Computed values

| formula | space group | method | remark | energy relative to the P42/nmc structure [meV/atom] |
|---|---|---|---|---|
| ZrSe2 | Fm-3m | DFT (LDA) | doubtful: it includes the strain energy of another functional's geometry | 63.87 |
| monoclinic HfO₂ | - | DFT-PBEsol | - | -46.45 |
| cubic GeS₂ | Pa3̄, no. 205 | DFT-PBEsol | doubtful: it includes the strain energy of another functional's geometry | 284.1 |